Computed values

LDA predicts that orthorhombic CsGaC9Te2 (001) (#69) has a surface formation energy of 0.06 J/m2.
r2SCAN predicts that tetragonal TiBe8Ge7P16 (103) (#81) (remark: may be polar) has a surface formation energy of 1.17 J/m2.
r2SCAN predicts that cubic Ni2HfGa (110) (#225) (nonmagnetic calculation) has a surface formation energy of 1.80 J/m2.
r2SCAN gives pyrochlore Y2Ti2O7 (111) a surface formation energy of 1.26 J/m2.
r2SCAN gives the (331) surface of Mg4As2Se (Fd-3m) (remark: perhaps lowered by a distortion) a surface formation energy of 0.79 J/m2.
r2SCAN gives cubic Rh2ZnGe (211) (#225) a surface formation energy of 1.46 J/m2.
r2SCAN predicts that the (11-24) surface of LaBiMnO6 (P-31c) has a surface formation energy of 1.07 J/m2.
r2SCAN gives orthorhombic TaIrB (101) (#62) a surface formation energy of 2.94 J/m2.
r2SCAN predicts that rhombohedral NiPt3Al4 (11-23) (#146) (nonmagnetic calculation) has a surface formation energy of 1.83 J/m2.
r2SCAN gives tetragonal Cs3ZnBr5 (101) (#140) a surface formation energy of 0.16 J/m2.
r2SCAN predicts that trigonal Mo5Ga (01-12) (#164) has a surface formation energy of 2.60 J/m2.
r2SCAN+U gives tetragonal CuAl2O4 (100) (#91) a surface formation energy of 1.94 J/m2.
r2SCAN+rVV10 gives orthorhombic Rb5Gd2Sc3O10 (512) (#63) a surface formation energy of 0.90 J/m2.
r2SCAN predicts that cubic HfAl2 (211) (#227) has a surface formation energy of 1.80 J/m2.
r2SCAN predicts that the (10-17) surface of LuAgS2 (R-3m) has a surface formation energy of 0.50 J/m2.
r2SCAN+rVV10 predicts that hexagonal MgReCN (10-10) (#186) has a surface formation energy of 3.14 J/m2.
r2SCAN predicts that trigonal Cu5Be10Co3Ga2O10 (01-11) (#156) (remark: perhaps lowered by a distortion) has a surface formation energy of 1.60 J/m2.
r2SCAN+rVV10 predicts that rhombohedral CuGe6Te7 (01-12) (#146) has a surface formation energy of 0.41 J/m2.
r2SCAN gives tetragonal V6WRu (104) (#139) a surface formation energy of 3.27 J/m2.
r2SCAN predicts that orthorhombic La2Os (110) (#62) has a surface formation energy of 0.89 J/m2.
r2SCAN predicts that tetragonal In4AlAs5 (120) (#82) has a surface formation energy of 0.63 J/m2.
r2SCAN+rVV10 gives the (001) surface of GdHg11PSe4S7 (Pc) a surface formation energy of 0.41 J/m2.
r2SCAN predicts that the (10-10) surface of V4AlC3 MAX phase (P63/mmc) has a surface formation energy of 2.14 J/m2.
r2SCAN predicts that trigonal RhSn4 (01-12) (#152) has a surface formation energy of 0.71 J/m2.
r2SCAN gives trigonal Al4Si13C15PN3 (11-20) (#143) (remark: may be polar) a surface formation energy of 3.52 J/m2.
r2SCAN gives the (11-21) surface of CuSc3SiS7 (P63) (remark: perhaps lowered by a distortion) a surface formation energy of 0.65 J/m2.
r2SCAN gives the (10-13) surface of Ti2BN (P63/mmc) a surface formation energy of 2.67 J/m2.
r2SCAN+rVV10 gives tetragonal In2TeS4 (100) (#87) a surface formation energy of 0.39 J/m2.
r2SCAN predicts that tetragonal BaIrSi3 (101) (#107) has a surface formation energy of 1.05 J/m2.
r2SCAN gives hexagonal La2Th3Ge3C (0001) (#193) a surface formation energy of 1.10 J/m2.
r2SCAN gives monoclinic WPt3 (20-1) (#8) a surface formation energy of 2.53 J/m2.
PBEsol predicts that cubic RaPdSi (410) (#198) has a surface formation energy of 0.94 J/m2.